Calculated properties

With DFT-HSE06, we obtain for rhombohedral ScIn3S6 (R32, #155) (R32 chemical order, 50% hetero-pairs) an energy relative to the R3 order of 1.821 meV/atom.
With LAK, we obtain for triclinic Rh4BiP3S4 (P1, #1) (P1 chemical order, 42% hetero-pairs) (remark: doubtful: it includes the strain energy of another functional's geometry) an energy relative to the R3 order of -7.465 meV/atom.
With MACE-MPA-0+D3(BJ) (machine-learned potential), we obtain for rhombohedral Cd2SiGeO6 (R-3, #148) (R-3 chemical order, 0% hetero-pairs) an energy relative to the R3 order of 9.594 meV/atom.
Calculations on rhombohedral ZrTiSnS6 (R-3, #148) (R-3 chemical order, 100% hetero-pairs) with Hartree-Fock (remark: doubtful: it includes the strain energy of another functional's geometry) yield an energy relative to the R3 order of 0.040 meV/atom.
With revTPSS, we obtain for rhombohedral Li2SiWO6 (R-3, #148) (R-3 chemical order, 100% hetero-pairs) (remark: doubtful: it includes the strain energy of another functional's geometry) an energy relative to the R3 order of 3.675 meV/atom.
With r2SCAN+D3(BJ), we obtain for rhombohedral HfTiSnS6 (R-3, #148) (R-3 chemical order, 0% hetero-pairs) an energy relative to the R3 order of 4.511 meV/atom.
With PET-OMat-S (machine-learned potential), we obtain for rhombohedral PtNi3S6 (R-3, #148) (R-3 chemical order, 12% hetero-pairs) an energy relative to the R3 order of 4.914 meV/atom.
Calculations on As3SeS2Cl3 (P1) (P1 order with 53% unlike pairs) with HISS (remark: doubtful: it includes the strain energy of another functional's geometry) yield an energy relative to the R3 order of -41.94 meV/atom.
Calculations on rhombohedral FeSnPb2O6 (R-3, #148) (R-3 chemical order, 0% hetero-pairs) with rVV10 (remark: doubtful) yield an energy relative to the R3 order of 4.250 meV/atom.